Simulation summary

Crystal; Case; Method; Remark; Mean absolute ⁶⁷Zn quadrupolar coupling constant C_Q over all sites [MHz]; Average absolute nuclear quadrupole coupling constant (C_Q) of ⁶⁷Zn for the 15 sites with 4-fold oxygen coordination [MHz]; Average absolute nuclear quadrupole coupling constant (C_Q) of ⁶⁷Zn for the 7 sites with 5-fold oxygen coordination [MHz]
amorphous InGaZnO4 of low density (5.53 g/cm³); 24 Zn atoms, defect-free, quenched sample 2; HSE06 on r²SCAN geometries; "such values missed their lab check; a learned potential made the glass"; 26.0; 24.1; 22.9